First-principles data

formula & space group & system & functional & remark & result \\
\hline
hexagonal TaFeGe & P6_3mc, No. 186 & - & GGA-PBEsol & - & heat of formation -0.32 eV per atom \\
orthorhombic MgTa2S4 & Imm2, No. 44 & antimony on the sulfur site (SbS) (4-fold site), 1/20 substitution & r²SCAN & - & ΔE_sub 3.22 eV \\
Ru6ZnSi5 & C2/m & neutral Zn-on-Si antisite (site 2 of 3), 24-atom cell & r²SCAN & - & mean outward relaxation of the nearest neighbours around the defect 0.065 Å; greatest distance moved by any host atom 0.086 Å \\
monoclinic AgTeI(100) slab & C2/m, No. 12 & d_slab = 10.9 Å & LDA & - & computed band gap 0.26 eV \\
monoclinic Al2SeS2 & Cc, No. 9 & - & rev-vdW-DF2 & doubtful: it includes the strain energy of another functional's geometry & heat of formation -1.08 eV per atom \\
orthorhombic Zr4Fe2As3 & Amm2, No. 38 & - & LDA & - & net magnetic moment μ 0.33 Bohr magnetons per atom \\
triclinic Cd6S4SeTe & P1, No. 1 & gallium on the cadmium site (GaCd) (next to 3 S and 1 Se), 1/24 substitution & HSE & - & ΔE_sub 1.11 eV \\
monoclinic Sr4Mg2BiP3 & Cm, No. 8 & - & r²SCAN & - & hole conductivity effective mass (directional harmonic mean) 0.401 m0; shear modulus (VRH average) 27.22 GPa; E_VRH 67.48 GPa; mixing enthalpy with respect to Cmc21 Sr2MgBi2 and Cmc21 Sr2MgP2 22.21 meV/atom; Poisson's ratio from the Hill-averaged bulk and shear moduli 0.240; longitudinal sound velocity vl (polycrystalline) 4.461 km s⁻¹ \\
HfFeIr2CoNiGa2 & I212121 & - & MACE-MPA-0 (machine-learned potential) & - & polycrystalline transverse sound velocity 2.201 km s⁻¹; Debye temperature from elastic constants 305.6 K \\
tetragonal AgGa2AsSe2 & I-4m2, No. 119 & - & GGA-PBEsol & - & C44 28.11 GPa; Poisson's ratio from the Hill-averaged bulk and shear moduli 0.330; longitudinal sound velocity vl (polycrystalline) 4.105 km s⁻¹; polycrystalline transverse sound velocity 2.066 km s⁻¹; Debye temperature from elastic constants 239.7 K \\
keatite (silica) & - & sulfur on the oxygen site (SO) (site 1 of 3), 1/24 substitution & HSE & - & ΔE_sub 3.81 eV \\
monoclinic In5Ga2PSb6 & Cm, No. 8 & neutral gallium vacancy (VGa) (site 1 of 2), 42 atoms per supercell & SCAN & doubtful & net magnetic moment of the simulation cell (spin only) 0.925 μB \\
Ga5NP3As & R3m & - & GGA-PBEsol & - & shear modulus (VRH average) 46.30 GPa; E_VRH 118.2 GPa; C11 150.0 GPa; C12 63.07 GPa; C13 45.44 GPa; C33 184.3 GPa \\
cubic BaMoO3 & - & germanium on the molybdenum site (GeMo), doped with 25% germanium & r²SCAN & - & density of states within about 0.4 eV of the Fermi energy 0.327 states/eV per atom \\
Sr5S4Se & C2/m & - & r²SCAN & doubtful & effective mass of electrons 0.41 m0 \\
tetragonal Cs2ThBr5I & I4mm, No. 107 & - & r2SCAN+D3(BJ)-ATM & - & computed width of the largest electronic gap close to EF 4.013 eV; computed E_LUMO − E_HOMO 4.013 eV \\